Calculated properties

* amorphous InGaZnO4 of low density (5.53 g/cm³), O atom (bonded to 1 In, 1 Ga and 1 Zn at 1.94 to 2.19 Å), defect-free, quenched sample 2: LAK on r2SCAN geometries (remark: such values missed their lab check; a learned potential made the glass) nuclear quadrupole coupling constant C_Q of ¹⁷O -3.44 MHz